Calculated properties

At the r²SCAN+rVV10 level, a shorted parallel-plate capacitor made of (0001)-oriented WZ Al<sub>0.67</sub>Sc<sub>0.33</sub>N and (001)-oriented, iridium-terminated IrAl electrodes (8 cation planes thick, ordered alloy with zigzag chains of the rarer cation, CsCl-type IrAl strained to fit the film, abrupt single-domain model, polarized from bottom to top, with one N moved from the film's outermost layer into the electrode at the top interface, one per 83 Å², neutral cell, planes counted from the interface that the polarization points away from) (remark: not checked against measurements; the electrode is strained by up to 5.7%) shows a PDOS of cation plane 7 at the Fermi level of 0.012 per eV per cation and a PDOS of cation plane 8 at the Fermi level of 0.048 per eV per cation. According to r²SCAN+rVV10, a zero-bias MIM junction of FE Hf<sub>0.5</sub>Zr<sub>0.5</sub>O<sub>2</sub>(001) (Pca2_1) with W(110) on both sides (8 cation planes thick, ordered alloy, bcc W strained to fit the film, abrupt single-domain model, polarization counted from cubic fluorite, with Ta in place of the metal of the electrode's first plane at its top interface, polarized away from the top interface, planes counted from the interface that the polarization points away from) (remark: not checked against measurements) has a PDOS of cation plane 7 at the Fermi level of 0.0078 per eV per cation and a PDOS of cation plane 8 at the Fermi level of 0.20 per eV per cation. At the r²SCAN+rVV10 level, a shorted parallel-plate capacitor made of (0001)-oriented WZ Al<sub>0.67</sub>Sc<sub>0.33</sub>N and (111)-oriented, titanium-terminated TiN electrodes (8 cation planes thick, ordered alloy with zigzag chains of the rarer cation, rock-salt TiN strained to fit the film, single domain, with Mg in place of all the outermost cations at its top interface, polarized away from the top interface, planes counted from the interface that the polarization points away from) (remark: not checked against measurements; the electrode is strained by up to 5.6%) shows a PDOS of cation plane 7 at the Fermi level of 0.0075 per eV per cation and a PDOS of cation plane 8 at the Fermi level of 0.029 per eV per cation. At the r²SCAN+rVV10 level, a zero-bias MIM junction of FE HfO<sub>2</sub>(001) (Pca2_1) with Rh(110) on both sides (8 cation planes thick, fcc Rh strained to fit the film, abrupt single-domain model, polarization counted from cubic fluorite, polarized from bottom to top, with one O moved from the film's outermost layer into the electrode at the top interface, one per 79 Å², neutral cell, planes counted from the interface that the polarization points away from) (remark: not checked against measurements) shows a PDOS of cation plane 7 at the Fermi level of 0.0058 per eV per cation and a PDOS of cation plane 8 at the Fermi level of 0.11 per eV per cation. At the r²SCAN+rVV10 level, a shorted MIM capacitor with a wurtzite Al<sub>0.67</sub>Sc<sub>0.33</sub>N(0001) dielectric and Pt(111) electrodes (8 cation planes thick, ordered alloy with zigzag chains of the rarer cation, fcc Pt strained to fit the film, single domain, with 1/3 O added for each outermost cation at its top interface, polarized away from the top interface, planes counted from the interface that the polarization points away from) (remark: not checked against measurements; an interface reacted) shows a PDOS of cation plane 7 at the Fermi level of 0.0095 per eV per cation and a PDOS of cation plane 8 at the Fermi level of 0.018 per eV per cation. According to r²SCAN+rVV10, a shorted capacitor of wurtzite ZnO (0001) between N-ended HfN(111) electrodes (8 cation planes thick, rock-salt HfN strained to fit the film, abrupt single-domain model, planes counted from the interface that the polarization points away from) (remark: not checked against measurements; an electrode reconstructed) has a PDOS of cation plane 7 at the Fermi level of 0.0016 per eV per cation and a PDOS of cation plane 8 at the Fermi level of 0.0031 per eV per cation. According to r²SCAN+rVV10, a shorted MIM capacitor with a wurtzite GaN(0001) layer and SrIrO<sub>3</sub>(001) electrodes (IrO<sub>2</sub> termination) (8 cation planes thick, cubic perovskite SrIrO3 strained to fit the film, single domain, planes counted from the interface that the polarization points away from) (remark: not checked against measurements; an electrode reconstructed; an interface reacted) has a PDOS of cation plane 7 at the Fermi level of 0.0072 per eV per cation and a PDOS of cation plane 8 at the Fermi level of 0.030 per eV per cation.